Simulation summary

| Formula | Space group | Case | Theory | Remark | Result |
|---|---|---|---|---|---|
| PdPt7In4 | P-1 | - | SevenNet-0 (machine-learned potential) | - | cell volume per atom 17.2 Å^3/atom |
| Cs₂Na₂OI₂ | #139 | - | GGA-PBEsol | - | G_Hill 5.50 GPa; isotropic Young's modulus in the Voigt–Reuss–Hill (VRH) scheme 14.50 GPa; C11 26.72 GPa; C12 22.78 GPa; C13 2.73 GPa; C33 19.10 GPa |
| Sr₃InO | #221 | +2% equibiaxial strain in (001), other strain components zero | HSE | - | DOS near E_F (about ±0.2 eV) 0.672 states/eV per atom; strain-induced change in total energy 5.581 meV per atom; mean in-plane normal stress in the tension-positive convention 1.526 GPa |
| Ge₃Si₁₁ | #160 | uniaxial strain ∥ [1-100]: +1.6% | PET-OMat-S (machine-learned potential) | without LO-TO splitting | highest-frequency Γ mode without LO–TO splitting 488 cm-1 |
| WHfTiO₆ | #149 | - | r²SCAN | - | DOS near E_F (about ±0.2 eV) 0.291 states/eV per atom; degree of spin polarisation around E_F 99.48 %; highest spin moment of any atom 0.830 Bohr magnetons |
| MnFe₂Ni | #139 | - | MEAM (force field) | - | cell volume per atom 11.8 Å^3/atom |
| InGa₄PAs₄ | #160 | +0.75% biaxial strain parallel to (0001) | GFN1-xTB (tight binding) | - | cell volume per atom 24.2 Å^3/atom |
| SrNiAuAg | #160 | - | HSE | - | computed band gap E_g 0.00 eV |
| NbTiGeSi3 | C2 | - | r²SCAN | - | cell volume per atom 14.7 Å^3/atom |
| Rb₂GaF₅ | #123 | fixed K₂GaF₅ cell | HSE | - | computed band gap E_g 8.16 eV |
| Sr₃Ti₂GeO₉ | #164 | - | GGA-PBEsol | - | ε(0) 73.3 |
| MgAu₂Ga | #123 | - | BLYP | - | DOS near E_F (about ±0.2 eV) 0.283 states/eV per atom |